First-principles data

## Rh3P2 (P-4m2)
WC results
density of states within about 0.4 eV of the Fermi level: 0.581 states/eV per atom

## Ga2Al5Sb7 (R3m)
r2SCAN results
volume: 29.3 Å³ per atom

## RbBaHgBi (F-43m)
MN15-L results
hole mass (harmonic mean over directions): 0.393 m_e

## LiIrAs2O6 (R3)
LDA results
remark: doubtful: it relaxed to a cell whose proportions differ from the given one's by over 8%
mean electron mass: 0.86 electron masses